| compound | symmetry | theory | per-atom electron population of the occupied Ti(3d) states | Ti 3d-band center vs. E_F (occupied states) [eV] | per-atom electron population of the occupied V(3d) states | V 3d-band center vs. E_F (occupied states) [eV] | per-atom electron population of the occupied Sn(5s) states | Sn 5s-band center vs. E_F (occupied states) [eV] |
|---|---|---|---|---|---|---|---|---|
| Ti3VSn2N2 | P3m1 | r²SCAN | 2.8 | -2.69 | 3.8 | -2.33 | 1.4 | -7.95 |